Ca-Zr co-doped h-BN-like AlN (8.33% Ca, 8.33% Zr of cation sites), constrained to be planar (clamped to the wurtzite phase's (0001) plane at -3% biaxial strain, one quasi-random Al40Ca4Zr4N48 cell) was studied in HSE06 on r²SCAN+rVV10 geometries (remark: not checked against measurements), where its valence band maximum relative to that of the wurtzite film, aligned at the anions equals 0.26 eV and its conduction band offset (this phase's CBM minus the wurtzite film's, aligned on the anions) equals 0.33 eV.
Within HSE06 on r²SCAN+rVV10 geometries, Zn-Ti co-doped h-BN-like AlN (16.7% Zn, 16.7% Ti of cation sites), constrained to be planar (clamped to the wurtzite phase's (0001) plane at -3% biaxial strain, one quasi-random Al32Zn8Ti8N48 cell) (remark: not checked against measurements) is found to have a valence band maximum relative to that of the wurtzite film, aligned at the anions of 0.44 eV and a conduction band offset (this phase's CBM minus the wurtzite film's, aligned on the anions) of 0.09 eV.